HSE06 predicts that GaAl2N3 (101) (Cm, No. 8) (Al3N3 termination above Ga2AlN3, from the bulk band edges) has an E_vac − E_VBM of 6.58 eV.
r2SCAN predicts that Ba2In2O5 (010) (Pmm2, No. 25) (a half-occupied layer of InO2 termination above Ba, from the bulk band edges) has an E_vac − E_VBM of 5.42 eV.
HSE06 predicts that Mg2ZnSeS2 (010) (Cmc21, No. 36) (Mg2ZnSeS2 termination above Mg2ZnSeS2, from the bulk band edges) has an E_vac − E_VBM of 6.89 eV.
HSE06 gives the (10-10) surface of BaMn2F6 (P-31m) (ending in 2 F over Mn, from the bulk band edges) an E_vac − E_VBM of 6.32 eV.
r2SCAN predicts that KZn(HPO4)(H2PO4)·H2O (001) (P-1, No. 2) (H termination above H2O2, from the bulk band edges) has an E_vac − E_VBM of 7.25 eV.
HSE06 predicts that SnSiS3 (110) (P21/c, No. 14) (S (out of 3 S) termination above S, S (out of SnS), Si, Si, S, Sn (out of SnS), 2 S (out of 3 S) and Sn, from the bulk band edges) has an E_vac − E_VBM of 6.51 eV.
HSE06 gives fresnoite-type Ba2VSi2O8 (110) (SiO termination above 2 O, from the bulk band edges) an E_vac − E_VBM of 6.28 eV.
HSE06 gives alpha-SrAl2O4 (001) (Sr termination above O, from the bulk band edges) an E_vac − E_VBM of 6.08 eV.
r2SCAN predicts that Mg3SbN (110) (Pm-3m, No. 221) (a half-occupied layer of Mg termination above MgSbN, from the bulk band edges) has an E_vac − E_VBM of 3.16 eV.
HSE06 predicts that K2Hg3Ge2S8 (10-1) (C2, No. 5) (2 S termination above 2 S and Ge, from the bulk band edges) has an E_vac − E_VBM of 6.09 eV.
HSE06 predicts that monoclinic Na3ScF6 (10-1) (F termination above F, from the bulk band edges) has an E_vac − E_VBM of 9.82 eV.
r2SCAN predicts that CaCu2O4 (010) (Pmna, No. 53) (a half-occupied layer of O termination above Cu, from the bulk band edges) has an E_vac − E_VBM of 7.80 eV.
r2SCAN+rVV10 predicts that the (100) surface of SO3 (P21/c) (ending in 2 O over S, from the bulk band edges) has an E_vac − E_VBM of 9.70 eV.
r2SCAN+rVV10 predicts that the (01-11) surface of La2TeS2 (P-3m1) (ending in S over La, from the bulk band edges) has an E_vac − E_VBM of 5.45 eV.
r2SCAN predicts that β-Na2CuP2O7 (100) (Na termination above O, from the bulk band edges) has an E_vac − E_VBM of 5.46 eV.
r2SCAN+rVV10 gives Bi2AlSe2BrCl4 (101) (P-1, No. 2) (a half-occupied layer of Br termination above Cl, from the bulk band edges) an E_vac − E_VBM of 6.77 eV.
HSE06 gives ZnSn2O5 (001) (Cmcm, No. 63) (ZnO termination above O, from the bulk band edges) an E_vac − E_VBM of 6.62 eV.
HSE06 predicts that BiCoSeO6 (10-10) (P-31c, No. 163) (Co (out of CoSe) termination above a half-occupied layer of O, a half-occupied layer of O, Se (out of CoSe) and Bi2O4, from the bulk band edges) has an E_vac − E_VBM of 7.09 eV.
HSE06 predicts that SrSc2O4 (100) (Cmcm, No. 63) (SrSc2O4 termination above SrSc2O4, from the bulk band edges) has an E_vac − E_VBM of 6.11 eV.
HSE06 gives CsNiBr3 (11-20) (P63/mmc, No. 194) (Br termination above CsNiBr, from the bulk band edges) an E_vac − E_VBM of 7.13 eV.
HSE06 gives the (010) surface of BaBOF3 (P21/c) (ending in F over Ba, from the bulk band edges) an E_vac − E_VBM of 8.86 eV.
r2SCAN gives the (001) surface of Zr2Ni2GaBi (I-42d) (ending in half a plane of Ni over Zr, from the bulk band edges) an E_vac − E_VBM of 4.37 eV.
r2SCAN predicts that Sr4SnO6 (02-21) (R-3c, No. 167) (O (out of Sr2O2) termination above O and Sr, from the bulk band edges) has an E_vac − E_VBM of 5.31 eV.
HSE06 predicts that rocksalt CsH (111) (Fm-3m, No. 225) (a half-occupied layer of Cs termination above H, from the bulk band edges) has an E_vac − E_VBM of 2.35 eV.